Compound; Symmetry; System; Method; Remark; Result
La₃Pd₆Zn₂Al(101̄0) surface; P3̄m1, #164; 4.9 Å slab; WC; -; density of states within about 0.2 eV of the Fermi level 0.489 states/eV per atom
Au₃AgZn₄(112̄0) surface; R3̄m, #166; 6.6 Å slab; HSE06; -; density of states within about 0.2 eV of the Fermi level 0.239 states/eV per atom
Ti4MnIr; P4/mmm; (110) surface, 8.5 Å film; r2SCAN; doubtful; "density of states within about 0.2 eV of the Fermi level 0.935 states/eV per atom; spin polarisation near the Fermi level -22.18 %; largest spin moment on one atom 3.501 μB"
BaAu₅(101̄0) surface; P6/mmm, #191; 8.0 Å slab; HSE06; -; density of states within about 0.2 eV of the Fermi level 0.477 states/eV per atom
TiNiCuAl; F-43m; (110) surface, 8.3 Å film; LDA; -; density of states within about 0.2 eV of the Fermi level 0.735 states/eV per atom
NbW₂Ge₂Si₄; I4mm, #107; -; r²SCAN+SOC; -; density of states within about 0.2 eV of the Fermi level 0.219 states/eV per atom
MgNi₂Ga(110) surface; P4/mmm, #123; 8.3 Å slab; PBEsol; doubtful; density of states within about 0.2 eV of the Fermi level 0.487 states/eV per atom
CaAuAl(100) surface; P4/nmm, #129; 19.3 Å slab; HSEsol; -; density of states within about 0.2 eV of the Fermi level 0.391 states/eV per atom
MoPd3; I4/mmm; (100) surface, 3.8 Å film; vdW-DF3-opt2; -; density of states within about 0.2 eV of the Fermi level 1.259 states/eV per atom
MgGa2; P63/mmc; -; HISS; -; density of states within about 0.2 eV of the Fermi level 0.198 states/eV per atom
Au₆Zn₈Ga(0001) surface; R3̄, #148; 10.7 Å slab; LDA; -; density of states within about 0.2 eV of the Fermi level 0.371 states/eV per atom
BaIrAs₂(001) surface; Cmcm, #63; 6.8 Å slab; HSE06; -; density of states within about 0.2 eV of the Fermi level 0.606 states/eV per atom
HfRuSi(100) surface; Pnma, #62; 9.5 Å slab; r²SCAN+D3(BJ)-ATM; -; density of states within about 0.2 eV of the Fermi level 0.643 states/eV per atom
SrPtZn(112̄0) surface; P6̄m2, #187; 10.8 Å slab; r2SCAN; -; density of states within about 0.2 eV of the Fermi level 0.376 states/eV per atom
TiNb(110) surface; I4/mmm, #139; 11.4 Å slab; r2SCAN; -; density of states within about 0.2 eV of the Fermi level 1.426 states/eV per atom
ordered SnSi₁.₅Ge₀.₅C₂(010) surface; Imm2, #44; 5.1 Å slab; r²SCAN+SOC; -; density of states within about 0.2 eV of the Fermi level 0.430 states/eV per atom